DFT results

| Formula | Symmetry | Method | Magnetic moment [μB/atom] |
|---|---|---|---|
| silver tetrafluoroaurate | Immm | DFT-r2SCAN | 0.00 |
| Rb2FeAuCl6 | I4/mmm | r²SCAN+rVV10 | 0.00 |
| KAgCuF6 | C2/c | DFT-r2SCAN | 0.00 |
| TlFeCr2O8 | C2/m | r²SCAN+U | 0.00 |
| RhOF | P63mc | optB86b-vdW | 0.00 |
| Na3Tl3Pb2F10 | C2/m | DFT-r2SCAN | 0.00 |
| Pb4Hg3Br10 | I422 | r²SCAN+rVV10 | 0.00 |
| CsTaS3 | Pna21 | DFT-r2SCAN | 0.00 |
| Ba2NiSnO6 | Fm-3m | DFT-r2SCAN | 0.00 |
| Cs2AgI | R-3m | DFT-HSE06 | 0.00 |
| Na2Tl10O5Cl2 | P2/m | r²SCAN+rVV10 | 0.00 |
| LiCuRuF6 | C2 | r²SCAN+rVV10 | 0.22 |
| Rb2AgI3 | Pnma | HSEsol | 0.00 |
| InIr3S6 | Pc | DFT-r2SCAN | 0.00 |
| Rb2MnO3 | Cmcm | r²SCAN+U | 0.00 |
| ZrGe2O6 | P-31m | DFT-PBE | 0.00 |